First-principles data

the reaction MoBr4(g) + 2 chd(g) → Mo(s) + 2 C6H6(g) + 4 HBr(g) (chd: 1,3-cyclohexadiene) was studied in ωB97M(2) with measured sublimation enthalpies (remark: the same calculation in ωB97M-V missed its lab check), where its reaction enthalpy at 298 K equals -0.36 eV.
the reaction Ru(cod)(CO)3(g) + 2 CH3CH(CH3)OH(g) → Ru(s) + 2 CH3C(CH2)OH(g) + 4 C2H4(g) + 3 CO(g) (cod: 1,5-cyclooctadiene) was studied in ωB97M-V with measured sublimation enthalpies (remark: this method missed its lab check), where its reaction enthalpy at 298 K equals 4.36 eV.